Simulation summary

rhombohedral WSiC2 (R3m, #160), (11-20) surface plane, film 6.2 angstroms in thickness | DFT-PBEsol | ionization potential: 4.77 eV
monoclinic CoP2 (P2_1/c, #14), (010) surface plane, film 5.5 angstroms in thickness | r²SCAN+rVV10 | ionization potential: 5.41 eV
hexagonal Sc2OSSe (P6_3mc, #186), (11-20) surface plane, film 7.1 angstroms in thickness | DFT (LDA) | ionization potential: 5.17 eV
rhombohedral Ga2NP (R3m, #160), (11-20) surface plane, film 5.3 angstroms in thickness | DFT-r2SCAN | ionization potential: 5.39 eV
tetragonal MgTaNbO6 (P-42_1m, #113), (001) surface plane, film 9.2 angstroms in thickness | DFT-r2SCAN | ionization potential: 7.90 eV
monoclinic GaAlO3 (C2/m, #12), (100) surface plane, film 17.5 angstroms in thickness | HSE06@PBE | ionization potential: 8.18 eV
trigonal ordered Cd0.5Zn0.5S (P3m1, #156), (11-20) surface plane, film 6.0 angstroms in thickness | AM05 | ionization potential: 6.11 eV
gamma-TaNO, (001) surface plane, film 19.2 angstroms in thickness | rev-vdW-DF2 | ionization potential: 6.27 eV